PBE+D3 run on Ga5NSb4 in P4/mmm finished: theoretical band gap = 0.00 eV
HSE06@PBE run on GaP, at the lattice parameters of AlP finished: theoretical band gap = 2.29 eV; vs expt.: unstrained GaP (F-43m): band gap = 2.26 eV (approximate)
rVV10 run on PbSi11 in P3m1 finished: theoretical band gap = 0.00 eV
revPBE run on Lu6AuHg in Pm-3 finished: theoretical band gap = 0.00 eV